Calculated properties

Calculations on the ring-opening step cyclo[CCHCHCHCHCH]* → CHCHCHCHCHC* on N/Ti-terminated TiN(100) with rev-vdW-DF2 (remark: not checked against measurements) yield a reaction energy for separately adsorbed reactants and products of 1.87 eV.

Calculations on a Zn atom (bonded to 4 O; 3.75 Å from the defect) at an O vacancy holding one H (charge -1; as H on metal; the missing O was bonded to 2 In and 1 Ga; nearest metals In at 1.9 Å, Ga at 1.9 Å, In at 2.1 Å, Zn at 3.9 Å and Zn at 3.9 Å) in underdense amorphous InGaZnO<sub>4</sub> of density 5.53 g/cm³ with LAK on r2SCAN geometries (remark: such values missed their lab check; a learned potential made the glass; metals trap two of the electrons, and in HSE06 such forms are almost never as stable as charge +1) yield a C_Q(⁶⁷Zn) of -26.6 MHz.

Calculations on the band of the rock of CH3 bonded to Si (the highest in wavenumber of 4 such; 2 modes per cell) at the reacting site after the step N-H* + SiMe3(NMe2) → N-SiMe2(NMe2)* + CH4 on β-Si3N4(0001) with 6.0 NH2 and 6.0 NH per nm² (1.5 nm² cell) with rev-vdW-DF2 (remark: not checked against measurements; the product may have lower forms) yield an infrared intensity per cell for polarization perpendicular to the surface of 23 km/mol.

With PBEsol ΔSCF on r2SCAN+rVV10 geometries, we obtain for an O atom (in C2H5Cl2HfO2; bonded to H, C and Hf) of the adsorbed product of the step O-HfCl3* + glycol → O-HfCl2(OCH2CH2OH)* + HCl (earlier: HfCl4 binds at O-H and loses Cl as HCl) on α-cristobalite SiO2(101) with 4.9 single silanols per nm² (coverage 0.61 per nm²) (remark: its lab check passed, but had no case like this; the product may have lower forms) a BE(O 1s) relative to E<sub>vac</sub> of the surface prior to adsorption (single-line experimental calibration) of 540.24 eV and an O 1s chemical shift referenced to the substrate's own O 1s line of 2.29 eV.

With PBE0-D3(BJ), we obtain for gaseous Ca(tfac)2 (tfac: trifluoroacetylacetonato) a R(Ca-O), central atom-ligand of 2.226 Å, an intrinsic atomic orbital charge on the central Ca of 1.81 e and a QTAIM charge on the central Ca of 1.68 e.

With harmonic transition-state theory on optB88-vdW//rev-vdW-DF2, we obtain for the reaction cyclo[C(O)CCHCHCH]* → CHCHCHCCO* on Cu(111) (remark: the same calculation in rev-vdW-DF2 missed its lab check on barriers) a base-10 logarithm of the forward reaction rate constant in s⁻¹ at 200 °C of -0.7, a base-10 logarithm of the forward reaction rate constant in s⁻¹ at 300 °C of 1.9, a base-10 logarithm of the forward reaction rate constant in s⁻¹ at 400 °C of 3.7 and a log10 k<sub>r</sub> (s⁻¹) for the reverse reaction at 300 °C of 5.4.

With rev-vdW-DF2, we obtain for CH<sub>3</sub>CH<sub>2</sub>CHC* → CH<sub>3</sub>CHCHC* + H* on Ru(10-15) (remark: not checked against measurements) a reaction energy for separately adsorbed reactants and products of -0.60 eV.

Calculations on an interstitial ruthenium atom (Ru<sub>i</sub>) in tausonite (SrTiO<sub>3</sub>) (atoms exchanged with reservoirs of the pure elements) with rev-vdW-DF2 with HSE06 band edges (remark: a lower state may be missing; not checked against measurements) yield an E<sub>form</sub> (E<sub>F</sub> at midgap) of 4.20 eV and a defect charge state q (E<sub>F</sub> at midgap) of 3 e.

Calculations on interstitial Zn in α-Al2O3 [R-3c] (charge +2, no free-carrier scattering, averaged over directions) with HSE06 (partly with r2SCAN force constants) + T-matrix and Boltzmann transport (remark: the same calculation in r2SCAN missed its lab check on dopants that give free carriers; the defect's scattering is probably a little low) yield a concentration of defects at which the phonon thermal conductivity at 300 K falls by 10% of 2.7e+19 cm^-3 and a concentration of defects at which the phonon thermal conductivity at 300 K falls by 50% of 4.4e+20 cm^-3.

With r2SCAN+rVV10, we obtain for an aluminum adatom on titanium (0001) (remark: this method missed its lab check on metal adatoms) an adsorption energy relative to the free atom (negative = bound) of -3.688 eV.

With rev-vdW-DF2, we obtain for the step Al(CH<sub>3</sub>)<sub>2</sub>Cl<sub>2</sub>* + Cu* → Al(CH<sub>3</sub>)Cl<sub>2</sub>* + Cu(CH<sub>3</sub>)* on the Al-terminated (001) facet of the θ phase of CuAl<sub>2</sub> (remark: the surface itself rearranges) an Al-C bond length in the transition state (breaking bond) of 2.66 Å, a r(C···Cu) of the newly forming bond in the transition structure of 2.00 Å, a magnitude of the TS imaginary frequency with the slab atoms held fixed of 68 cm-1, a net charge on the adsorbate at the saddle point (Bader partitioning) of -2.01 e and a zero-point energy contribution to the forward activation barrier of -0.04 eV.

With a collision-limit estimate on CCSD(T)//PBE0-D3(BJ), we obtain for the gas-phase reaction ZnCl(NC4H8) → ZnCl + NC4H8 (NC4H8: pyrrolidino) (remark: not checked against measurements) an upper limit of log10 k∞ (k∞ in s⁻¹) at 200 °C of -14.1, an upper limit of log10 k∞ (k∞ in s⁻¹) at 300 °C of -8.4 and an upper limit of log10 k∞ (k∞ in s⁻¹) at 400 °C of -4.4.

Calculations on the elementary step CH<sub>3</sub>O* + * → CH<sub>3</sub>* + O* on tetragonal MoSi<sub>2</sub>(112) with Si termination with RPBE//rev-vdW-DF2 yield an E<sub>a</sub> from the adsorbed reactant of 2.12 eV.

Calculations on an iridium adatom on tantalum (110) with DFT-PBEsol (remark: the same calculation in r2SCAN+rVV10 missed its lab check on barriers) yield a hopping barrier along the easiest diffusion direction of 0.785 eV.

With r2SCAN-D4//ωB97X-D3(BJ), we obtain for the gas-phase ion-pair formation e⁻ + YCl2(NHMe) → YCl(NHMe)⁺ + Cl⁻ + e⁻ (remark: not checked against measurements) a thermochemical threshold E<sub>th</sub>(0 K) of 7.65 eV.

Calculations on the reaction SiH3(g) + Cl* → SiH3Cl(g) (abstraction by a radical) at a surface Si atom on Cl-covered Si(001)-2×1 (2.36 nm² cell) with HSE06-D3(BJ)//r2SCAN+rVV10 with a CCSD(T) cluster correction (remark: not checked against measurements) yield an adsorption energy before reaction (negative if bound) of -0.15 eV, a reaction energy with both reactants and products at infinite separation of -0.54 eV, a reaction energy from separated reactants to adsorbed products, before desorption of -0.83 eV and a product desorption energy of 0.29 eV.

With ωB97M-V/SMD//B3LYP-D4, we obtain for aqueous-phase Si–H bond breaking induced by HF<sub>2</sub>⁻ in the Si(GeH<sub>3</sub>)(SiH<sub>3</sub>)<sub>2</sub>–H cluster representing SiGe (extra explicit H2O: 3, etchant: 1 mol/L, pathway: direct, no adduct) (remark: this method missed its lab check; the change with temperature is unreliable) an effective activation Gibbs energy at 80 °C (maximum rise above the lowest preceding minimum, reactants included) of 82.6 kJ/mol and a log10 of the per-bond transition state theory rate in s⁻¹ at 80 °C in 1 M etchant of 0.6.

With scalar-relativistic r2SCAN, we obtain for the K + Lu system (two neutral atoms in free space) (state: lowest found, ratio: interaction energy / unscreened nuclear repulsion energy) (remark: not checked against measurements) a screening function at r = 2.2 Å of 0.000252, a screening function at r = 2.4 Å of 0.000141, a screening function at r = 2.6 Å of 6.91e-05, a screening function at r = 2.8 Å of 2.22e-05, a screening function at r = 3 Å of -5.27e-06 and a screening function at r = 3.25 Å of -1.72e-05.

With LAK with a full core hole on r2SCAN geometries, we obtain for an O atom (of a hydroxyl; neighbours Zn at 2.11 Å (which has 4 O), In at 2.26 Å (6 O), In at 2.28 Å (5 O); H at 0.977 Å; 0.98 Å from the defect) at interstitial H (charge +1; as a hydroxyl; nearest metals In at 2.6 Å, In at 2.7 Å, Zn at 2.9 Å, In at 2.9 Å and In at 3.1 Å) in amorphous In-Ga-Zn oxide (In:Ga:Zn = 3:1:1) (1 eV broadening, energy scale calibrated to ZnO's measured peak) (remark: such values missed their lab check; a learned potential made the glass) a photon energy at which the O K-edge absorption cross section first reaches 0.25 Mb of 533.26 eV, an O K-edge XAS centroid (528–548 eV) of 539.24 eV, an O K-edge XAS peak position (1st of 4 peaks) of 535.1 eV, an energy of the 2nd of 4 maxima in the oxygen K-edge X-ray absorption spectrum of 538.2 eV, an energy of the 3rd of 4 peaks in the O K-edge XAS spectrum of 542.3 eV and an oxygen K-edge absorption peak energy (4th of 4 peaks) of 546.8 eV.

Calculations on the reaction Rh(C2H4)2(acac)* → Rh(CH3C(O)CHC(CH2)O)(C2H4)2* + H* on Rh(211) (acac: acetylacetonate) with optB88-vdW//rev-vdW-DF2 (remark: this method puts whole depositions too far uphill) yield a reaction energy for separately adsorbed reactants and products of -1.19 eV.

Calculations on CCCHCHCC adsorbed on Mo(111) with rev-vdW-DF2 yield a q<sub>ads</sub> (Bader) of -3.01 e, a Δφ on adsorption at 1.2 nm² per adsorbate of -0.04 eV and a highest harmonic vibrational frequency of the adsorbate of 3047 cm-1.

Calculations on substitutional nitrogen (N<sub>Ge</sub>) in Ge (at the measured lattice, charge +1, Td symmetry, local vibrational mode: the only one, 3-fold degenerate) with DFT-r2SCAN yield a harmonic vibrational frequency of 387 cm-1, a harmonic frequency calculated in the 64-atom host supercell with one k-point of 396 cm-1 and a harmonic vibrational frequency with the defect's ¹⁴N replaced by ¹⁵N of 375 cm-1.

With r2SCAN-D4//ωB97X-D3(BJ), we obtain for dissociative ionization of gaseous Si(NH<sub>2</sub>) to Si + NH<sub>2</sub>⁺ + 2 e⁻ by electron impact (remark: not checked against measurements) a thermochemical threshold E<sub>th</sub>(0 K) of 15.38 eV.

With r2SCAN+rVV10 on rescaled r2SCAN geometries, we obtain for interstitial chlorine diffusion in cubic Mo<sub>3</sub>Al [Pm-3n] (remark: not checked against measurements) a migration energy for three-dimensional diffusion excluding zero-point energy of 0.31 eV and a 3D diffusion barrier with r2SCAN zero-point correction of 0.30 eV.